According to DFT (LDA), the polar Pca2₁ phase of ZrO2 with 3.12 cat.% Mg and compensating vacancies on 1.56% of O sites ((111) film, -1% biaxial strain, Zr31MgO63 SQS cell, homogeneous polarization switching with polar and spacer layers interchanged) (remark: the same calculation in r2SCAN+rVV10 missed its lab check; real films switch at far lower fields) has an intrinsic coercive field from the maximum slope of the switching path, forward of 9.5 MV/cm and a backward-switching intrinsic Ec, from the steepest gradient of the energy–polarization path of 7.6 MV/cm. According to r2SCAN on r2SCAN+rVV10 geometries, Si in place of Al at the 180° domain wall on (21-30) in wurtzite AlN (an IDB* with a kink every 2½ cells, whose step moves those kinks, at +2% biaxial strain across the polar axis, charge +1, one defect per 82 Å² of wall) (remark: not checked against measurements; uncorrected for its images' field, which can attract the wall) has a defect–wall interaction energy, with attraction counted as positive of 0.082 eV and a magnitude of the defect energy difference between the two domains of 0.000 eV. According to optB88-vdW//rev-vdW-DF2, Al(CH3)3F* → Al(CH3)3* + F* on Al/Rh-terminated RhAl(110) (remark: this method puts whole depositions too far uphill) has a reaction energy relative to isolated adsorbed species, without coadsorbate interactions of 0.17 eV. At the RPBE level, H segregated to the coincidence interface between Cu(111) and Ti(0001) (0.66 nm² of interface per solute atom, supercell with 4:3 surface cells, rotation angle 30°, in-plane strains in Ti of -0.6% and -0.6%) (remark: not checked against measurements; an idealized interface, with no sites tried inside the Ti) shows a min E_seg vs. interstitial solute in bulk Cu (E_seg < 0: segregation favored) of -0.87 eV. At the r2SCAN+rVV10 level, N2H4 adsorption on Si(100)-2×1 with a single H on each atom of every dimer (molecular adsorption, coverage 0.85 nm⁻²) shows a q_ads (Bader, net) of 0.00 e and an adsorption-induced vacuum level shift of -0.15 eV. According to r2SCAN ΔSCF on r2SCAN+rVV10 geometries, a surface Al atom (bonded to 5 O; 1.4 Å below the adsorbate-free surface's top heavy atom) beside intact adsorbed BBr3 on hydroxylated α-Al2O3(0001) (15.3 bridging OH/nm²) (adsorbate coverage of 0.73 per nm²) (remark: its lab check passed, but had no case like this; a bond of the surface opens) has a ΔEB(Al 2p3/2) relative to the substrate line of 0.45 eV, a ΔBE_initial(Al 2p3/2) vs. substrate peak of 0.29 eV and an Al 2p3/2 core-level shift from the substrate line (final-state part only) of 0.16 eV. According to RPBE ΔSCF on r2SCAN+rVV10 geometries, an O atom (bonded to H and C, and to Ti of the surface) of intact adsorbed EtOH on clean C54 TiSi2(001) surface (adsorbate coverage of 0.64 per nm²) (remark: its lab check passed, but had no case like this; the thin slab distorts; the surface is metastable, as it has a lower form) has an O 1s binding energy (referenced to the Fermi level, calibrated to one measured line) of 534.04 eV. According to ωB97M-V//ωB97X-D3(BJ), gaseous AlHI2 (name: hydridodiiodoaluminium) (remark: not checked against measurements) has a vertical first electron affinity of 0.29 eV, an EA_adiab of 1.27 eV and a vertical electron detachment energy of the anion of 2.19 eV. At the DFT-r2SCAN level, an In atom (bonded to 6 O; to 5 O without the defect; 2.70 Å from the defect) at interstitial H (charge +1; as a hydroxyl; nearest metals Zn at 2.4 Å, In at 2.6 Å, In at 2.7 Å, Zn at 2.9 Å and Zn at 3.0 Å) in amorphous phase of InGaZnO4 (3 K/ps quench) (remark: such values missed their lab check, which had only other elements; a learned potential made the glass; the sign means little, as η is near 1) shows a quadrupole coupling constant C_Q of ¹¹⁵In of -130 MHz and a quadrupolar asymmetry of 0.92. According to ωB97X-D3(BJ), the transition state for the gas-phase ligand-exchange reaction HfCl4 + SiH(CH3)3 → HfHCl3 + SiCl(CH3)3 (on the S = 0 spin surface) has a Hf-Cl distance (breaking bond) of 2.52 angstrom, a Mayer bond order (MBO) of the Hf–Cl bond being broken of 0.61, a Si-H distance (breaking bond) of 1.78 angstrom, a Mayer bond order (MBO) of the Si–H bond being broken of 0.35, an interatomic distance R(Hf-H) of the incipient bond of 1.88 angstrom and a BO_Mayer(Hf–H) of the forming bond of 0.56. According to CCSD(T)//ωB97X-D3(BJ), the gas-phase silylation CrO2Cl2 + SiH4 → CrO2(SiH3)Cl + HCl (remark: not checked against measurements; a large T1 diagnostic; a species has a lower, rearranged form) has a reaction enthalpy ΔHr (298 K) of 27.6 kJ/mol. At the r2SCAN+rVV10//rev-vdW-DF2 level, the surface reaction SiClI2(a) → SiClI(a) + I(a) on the Si termination of hexagonal MoSi2(10-11) (remark: not checked against measurements; the surface itself rearranges) shows a reaction energy relative to isolated adsorbed species, without coadsorbate interactions of -0.99 eV.